DFT (r2SCAN) run on Hf2 Te1 (space group C2/m), (100) facet, 22.6 Å film finished: mean nearest-neighbour (NN) spacing = 2.927 Å, slab thickness d between the centres of the outermost atoms = 20.47 Å, separation of the closest pair of atoms = 2.866 Å
DFT (r2SCAN) run on Cu8 Se1 (space group I4/mmm), (100) facet, 3.9 Å film (remark: doubtful) finished: density of states N(E) averaged over approximately E_F ± 0.2 eV = 0.286 states/eV per atom
DFT (r2SCAN) run on Cd1 O1 (space group Pm-3n), (111) facet, 5.4 Å film finished: γ_surf = 0.68 J m⁻² [experimental value: Cd1 O1 (Fm-3m): mean surface energy 0.5 J/m² (rough surface enthalpy from heat of dissolution of powder, heat of solution calorimetry)]
PET-OMat-S (machine-learned potential) run on VPd (space group P4/nmm) (remark: without LO-TO splitting) finished: highest optical phonon frequency at Γ = 258 1/cm
optB88-vdW run on Cl2 Lu2 Sn1 (space group P-3m1), free-standing 2D crystal, 1 layer finished: density of states N(E) averaged over approximately E_F ± 0.2 eV = 0.262 states/eV per atom
SevenNet-0 (machine-learned potential) run on As4 Hg1 Mg1 Si2 (space group Ama2) finished: bulk modulus = 52 GPa
SCAN run on Ga5 In3 Sb8 (space group Pmm2), neutral vacant antimony site (site 1 of 6), 32-atom cell, from the pure elements (remark: doubtful: it includes the strain energy of another functional's geometry) finished: formation enthalpy = 2.88 eV
DFT (PBEsol) run on Ag1 Au4 Cu2 (space group Pbam), neutral copper antisite on the silver site, 28-atom cell finished: density of states N(E) averaged over approximately E_F ± 0.4 eV = 0.310 states/eV per atom